Simulation summary

According to HSE06, Co2LiSi (Fm-3m) has an average DOS within approximately ±0.2 eV of the Fermi level of 0.242 states/eV per atom, an average electron speed at the Fermi level of 8.385 10⁵ m/s, a polycrystalline shear modulus in the Voigt-Reuss-Hill approximation of 147.6 GPa, a polycrystalline Young's modulus (Hill) of 354.8 GPa, an elastic stiffness constant C11 of 381.9 GPa and an elastic stiffness constant C12 of 106.2 GPa.
According to r2SCAN+rVV10, ZrPtSe2Te2 (Cm) has an enthalpy of formation of -0.8 eV per atom.
According to r2SCAN, LiCoC4O4 (I-4m2) has an average electron effective mass of 1.67 m₀.
At the r2SCAN level, Sr2CaGa2As4 (C2/m) shows an enthalpy of formation of -1.0 eV per atom.